Simulation summary

Task: estimate the r2SCAN meta-GGA result for Sr2YbOsO6 (P21/c).
Answer: enthalpy of formation -2.67 eV atom⁻¹

Task: estimate the r2SCAN meta-GGA result for Pd8Sn2S (Immm).
Answer: avg. Bader vol. (Pd) 16.4 Å³, avg. Bader vol. (Sn) 15.8 Å³ and avg. Bader vol. (S) 13.6 Å³

Task: estimate the r2SCAN meta-GGA result for CoGa2Sm (Cmmm).
Answer: ρλ figure of merit along the worst transport axis 58.7 ×10⁻¹⁶ Ω m²

Task: estimate the r2SCAN meta-GGA result for Cs3AlTi2O7 (C2/c).
Answer: enthalpy of formation -2.87 eV atom⁻¹

Q: What does r²SCAN+U give for BH3NaO10P2V (C2/c)?
A: The Na-site Vzz is -0.33 ×10²¹ V/m², the Na-site field-gradient asymmetry parameter is 0.53, the absolute value of the nuclear quadrupole coupling constant of sodium is 0.821 MHz, the highest Na NQR frequency is 0.429 MHz, the V-site Vzz is -7.73 ×10²¹ V/m² and the V-site field-gradient asymmetry parameter is 0.19.

Q: What does r²SCAN shifted to the HSE06 gap give for B2Cl3O6Pr3 (P63/m)?
A: The zero-frequency electronic refractive index is 1.90, the ε_inf is 3.61, the 589 nm refractive index is 1.93, the long-wavelength birefringence is 0.043, the double refraction for 589 nm light is 0.045 and the Abbe number Vd is 46.

Q: What does r2SCAN meta-GGA give for N3NiSr (C2/m)?
A: The cell volume per atom is 16.9 Å3/atom.

Task: estimate the r2SCAN meta-GGA result for In2Pd3Sc (P-3m1).
Answer: Pd–In nearest-neighbor distance 2.78 Å and Sc–Pd nearest-neighbor distance 2.82 Å

Task: estimate the r2SCAN meta-GGA result for BiGa2O8Ru (Cmmm).
Answer: Ru–O nearest-neighbor distance 1.90 Å, Ga–O nearest-neighbor distance 1.95 Å and Bi–O nearest-neighbor distance 2.06 Å

Task: estimate the r²SCAN+rVV10 result for C11H15N3O5 (P-1).
Answer: enthalpy of formation -0.38 eV atom⁻¹

Task: estimate the r2SCAN meta-GGA result for Ca3In5Pt (P-62m).
Answer: cell volume per atom 25.1 Å3/atom

Q: What does r2SCAN meta-GGA give for AuFe2Pd8 (C2/m)?
A: The net magnetic moment μ is 0.83 μB/atom.

Q: What does r²SCAN+rVV10 shifted to the HSE06 gap give for C16H19NO3S (P1)?
A: The zero-frequency electronic refractive index is 1.75, the ε_inf is 3.05, the 589 nm refractive index is 1.80, the long-wavelength birefringence is 0.286, the double refraction for 589 nm light is 0.336 and the Abbe number Vd is 18.

Q: What does r2SCAN meta-GGA give for MgPt5Ta4 (P4/mmm)?
A: The bulk modulus K is 226 GPa.

Q: What does r²SCAN+rVV10 give for B2S2O9 (C2)?
A: The valence band DOS mass is 5.5 m_e, the NV (300 K) is 3.3e+20 per cm³ and the ΔE(VB1–VB2) is 0.05 eV.

Q: What does r2SCAN meta-GGA give for CaSnZn (P63/mmc)?
A: The reflectance dip wavelength is 400 nm and the dip reflectivity R_dip is 39 %.

Task: estimate the r²SCAN+rVV10 shifted to the HSE06 gap result for Ba2Bi2S5 (C2/m).
Answer: zero-frequency electronic refractive index 2.91, ε_inf 8.47, 589 nm refractive index 3.69, long-wavelength birefringence 0.249, double refraction for 589 nm light 0.951 and direct absorption onset at α = 1 μm⁻¹ 2.15 eV

Task: estimate the HSE06 hybrid DFT result for BaF10Se2 (C2/c).
Answer: calculated band-gap energy 6.42 eV

Task: estimate the r2SCAN meta-GGA result for CuS3SnY (P21/m).
Answer: bulk modulus K 44 GPa

Q: What does r²SCAN+rVV10 give for ordered SrTe0.8Se0.2 (I4/mmm)?
A: The hole effective mass mh* in the (001) plane is 0.51 m_e and the hole effective mass along the c axis is 1.8 m_e.

Task: estimate the r2SCAN meta-GGA result for Fe2Ir (C2/m).
Answer: single-crystal elastic constant C44 134 GPa, single-crystal elastic constant C55 96.1 GPa, single-crystal elastic constant C66 142 GPa, single-crystal elastic constant C15 -59.7 GPa, single-crystal elastic constant C25 -7.0 GPa and single-crystal elastic constant C35 61.0 GPa

Task: estimate the r2SCAN meta-GGA result for ZrTi2Zn (P4/mmm).
Answer: single-crystal elastic constant C11 146 GPa, single-crystal elastic constant C12 94.9 GPa, single-crystal elastic constant C13 65.3 GPa, single-crystal elastic constant C33 100 GPa, single-crystal elastic constant C44 60.7 GPa and single-crystal elastic constant C66 93.0 GPa

Task: estimate the r2SCAN meta-GGA result for ZrAu9 (C2/m).
Answer: enthalpy of formation -0.21 eV atom⁻¹

Task: estimate the r2SCAN meta-GGA result for As2C2Hf3V (P3m1).
Answer: DOS at EF 0.39 per eV per atom

Task: estimate the r2SCAN meta-GGA result for AuNiY (C2/m).
Answer: interband imaginary permittivity ε″ at 0.5 eV 50, interband imaginary permittivity ε″ at 0.75 eV 34, interband imaginary permittivity ε″ at 1 eV 29, interband imaginary permittivity ε″ at 1.25 eV 28, interband imaginary permittivity ε″ at 1.5 eV 27 and interband imaginary permittivity ε″ at 2 eV 20

Q: What does r²SCAN+rVV10 give for Br4Ga5La10 (I4/mcm)?
A: The reflectivity (450 nm) is 50 %, the reflectivity (550 nm) is 52 %, the reflectivity (633 nm) is 52 % and the reflectivity (650 nm) is 51 %.

Q: What does r2SCAN meta-GGA give for GaHfTa2 (Cmcm)?
A: The real part of the dielectric function at 633 nm is -4.3 and the dielectric loss factor ε″ at 633 nm wavelength is 19.

Q: What does r2SCAN meta-GGA give for AcCsO6Se2 (C2/c)?
A: The avg. Bader vol. (Cs) is 35.9 Å³, the avg. Bader vol. (Ac) is 21.9 Å³, the avg. Bader vol. (Se) is 16.6 Å³ and the avg. Bader vol. (O) is 17.6 Å³.

Q: What does r²SCAN+rVV10 give for ordered SnSe0.25S0.75 (Pm)?
A: The centre of gravity of the occupied S 3p states with respect to the top of the valence band is -3.32 eV.

Task: estimate the HSE06 hybrid DFT result for Pt(NH3)2(OH)Cl·H2O (P21/c).
Answer: calculated direct gap Eg^dir 4.65 eV, calculated Eg (with SOC) 4.51 eV and calculated Eg^dir (with SOC) 4.51 eV

Task: estimate the r2SCAN meta-GGA result for CeK2O3 (C2/m).
Answer: mh* (2° from a) 4.8 m_e, b-axis hole effective mass 6.8 m_e and effective mass of holes at 2° to the ab-plane normal 16 m_e

Task: estimate the r2SCAN meta-GGA result for Ca3Ni2Sn3 (C2/m).
Answer: ρλ figure of merit along the worst transport axis 28.2 ×10⁻¹⁶ Ω m²